At the HISS + one-dimensional multiphonon theory with HSE06 coupling level, Ni on Sn's site in rutile SnO2 in P42/mnm (net spin 1 μB at charge +1 and 0 μB at charge 0) (remark: near or past the s-wave limit, so it only shows fast capture; such values missed their lab check badly, and real capture can be far faster) shows a direct nonradiative multiphonon hole capture cross section at room temperature, initial charge state 0 of 5e-14 cm².

According to DD-r2SCAN + one-dimensional multiphonon theory with HSE06 coupling, gallium substituting for aluminum adjacent to the nitrogen vacancy in wurtzite AlN in P63mc (total magnetic moment 1 μB for q = 0 and 0 μB for q = -1, metastable configuration at q = 0) (remark: a lower electronic state was found; such values missed their lab check badly, and real capture can be far faster) has a direct non-radiative multiphonon capture cross-section for electrons at room temperature, defect initially in charge state 0 of 4.6e-19 cm².